DFT results

Within PBEsol on r2SCAN geometries, Cr on Al's site in ScAl in Pm-3m (rich limits set by the pure elements or spontaneous vacancies, ignoring other compounds) (remark: not checked against measurements) is found to have a solution energy (Sc-rich, Cr from bulk Cr) of 0.37 eV and a solution energy (Al-rich, Cr from bulk Cr) of 1.31 eV.
Zn at the Mo position in molybdenum carbide (Mo$_2$C) in Pbcn was studied in PBEsol on r2SCAN geometries (remark: not checked against measurements), where its solution energy (against bulk Zn and bulk Mo) equals 1.73 eV.
One H2 molecule in vitreous HfAl$_2$O$_5$ (lowest-energy solute site in one amorphous cell, centred 2.3 Å from the nearest atom of the solute-free host, minimum solute–host separation r(H–O) = 2.27 Å) was studied in r2SCAN on r2SCAN+rVV10 geometries (remark: not checked against measurements; a learned potential made the glass; for the intact gas, which may also react with the glass), where its solution energy (from the free gas, negative if bound) equals 0.36 eV.
F trapped at a vacancy of Si in WSi2 in I4/mmm (F next to 1 W and 4 Si, including the vacancy's formation, F taken from F2 gas, removed Si referred to the pure element) was studied in RPBE on rescaled r2SCAN geometries (remark: not checked against measurements; vacancy energies converge slowly with the cell's size in this crystal), where its solution energy (without zero-point energy) equals 0.82 eV and its solution energy (with zero-point energy from r2SCAN) equals 0.83 eV.
an excess Hf atom in non-crystalline Si$_3$N$_4$ (charge state q = +1, electron chemical potential at midgap, average over the cells' most stable sites) was studied in HSE06 on r2SCAN geometries (remark: not checked against measurements; a learned potential made the glass; the guest binds to a flaw of the glass in some cells; charge or spin leaves the guest in some cells), where its solution energy (against a free Hf atom) equals -6.14 eV.
Within PBEsol on rescaled r2SCAN geometries, interstitial Br in CoAl intermetallic in Pm$\bar{3}$m (Br absorbed from Br$_2$ gas into its preferred site, coordinated to 4 Co and 2 Al) (remark: not checked against measurements; run without spin, though r2SCAN would give the crystal moments; the small cell strains the interstitial, raising its energy) is found to have a solution energy (without zero-point energy) of 9.23 eV and a solution energy (with zero-point energy from r2SCAN) of 9.27 eV.
One Ne atom in vitreous LaAlO$_3$ (lowest-energy solute site in one amorphous cell, centred 2.54 Å from the nearest atom of the solute-free host, minimum solute–host separation r(Ne–O) = 2.65 Å) was studied in r2SCAN on r2SCAN+rVV10 geometries (remark: not checked against measurements; a learned potential made the glass), where its solution energy (from the free gas, negative if bound) equals 0.25 eV.
Within r2SCAN+rVV10 on r2SCAN geometries, an extra Ag atom in amorphous ZrSiO4 (charge +2, Fermi level at mid-gap, mean over cells' lowest sites) (remark: not checked against measurements; a learned potential made the glass) is found to have a solution energy (against bulk Ag) of 2.36 eV and a solution energy (against a free Ag atom) of -0.81 eV.
Within optB86b-vdW on r2SCAN geometries, interstitial Re in zirconium silicide (ZrSi$_2$) in Cmcm (remark: not checked against measurements) is found to have a solution energy (against bulk Re) of 0.81 eV.
Ni at the Nb position in NbAl$_3$ intermetallic in I4/mmm (chemical-potential range limited by precipitation of the pure elements or by vacancies forming spontaneously, without other compounds as competing phases) was studied in DFT-r2SCAN (remark: not checked against measurements), where its solution energy (Nb-rich, Ni from bulk Ni) equals 1.65 eV and its solution energy (Al-rich, Ni from bulk Ni) equals -0.27 eV.
Within PBEsol on r2SCAN geometries, Ag at the Hf position in hafnium boride (HfB$_2$) in P6/mmm (chemical-potential range limited by precipitation of the pure elements or by vacancies forming spontaneously, without other compounds as competing phases) (remark: not checked against measurements; may not be converged with the cell's size) is found to have a solution energy (Hf-rich, Ag from bulk Ag) of 6.02 eV and a solution energy (B-rich, Ag from bulk Ag) of 2.78 eV.
Interstitial Cr in Nb in Im$\bar{3}$m was studied in RPBE on r2SCAN geometries (remark: not checked against measurements), where its solution energy (against bulk Cr) equals 2.99 eV.
Hf at the Si position in titanium silicide (TiSi$_2$) in Cmcm (lowest-energy inequivalent site) was studied in RPBE on r2SCAN geometries (remark: not checked against measurements), where its solution energy (against bulk Hf and bulk Si) equals 0.97 eV.
an extra Si atom in amorphous W50Si20N30 (relaxed from the largest voids, mean over sites) was studied in PBEsol on r2SCAN geometries (remark: not checked against measurements; a learned potential made the glass; the glass settled further at some sites), where its solution energy (against bulk Si) equals 0.24 eV.
Within DFT-r2SCAN, a substitutional K dopant in Ag in Fm$\bar{3}$m (remark: not checked against measurements) is found to have a solution energy (against bulk K) of 1.39 eV.
Si at the Hf position in hafnium carbide (HfC) in Fm$\bar{3}$m (chemical-potential range limited by precipitation of the pure elements or by vacancies forming spontaneously, without other compounds as competing phases) was studied in DFT-r2SCAN (remark: not checked against measurements), where its solution energy (Hf-rich, Si from bulk Si) equals 4.96 eV and its solution energy (C-rich, Si from bulk Si) equals 3.52 eV.